First-principles data

formula  system  functional  remark  result
Si  defect pair of N in an interstitial position and a substitutional Se impurity, charge +1, atom: Se with 4 Si at 2.41 to 3.08 Å, part of the defect  r2SCAN ΔSCF  such values missed their lab check, which had only other elements; one k-point can split like atoms by about 0.3 eV  initial-state part of the Se 3d shift (relative to Se on Si's site at charge 0) 0.19 eV
ZnO  Se on the O site, charge +2, atom: Se with 1 O at 1.94 Å and 4 Zn at 2.39 to 2.61 Å, part of the defect  r2SCAN ΔSCF  such values missed their lab check, which had only other elements  initial-state part of the Se 3d shift (relative to Se on O's site at charge 0) 2.57 eV